compound & space group & theory & result \\
\hline
Nb$_4$InB$_2$As & #187 & r2SCAN meta-GGA & ΔH$_f$ -0.63 eV atom⁻¹ \\
Cs2ZrAs2 & Ibam & r2SCAN+rVV10 & electric field gradient (EFG) V$_{zz}$ at cesium nuclei -5.54 ×10²¹ V/m²; Cs-site field-gradient asymmetry parameter 0.79; abs(C$_Q$) for Cs 0.460 MHz; highest ν$_{NQR}$(Cs) 0.092 MHz; electric field gradient (EFG) V$_{zz}$ at zirconium nuclei -10.2 ×10²¹ V/m²; Zr-site field-gradient asymmetry parameter 0.07 \\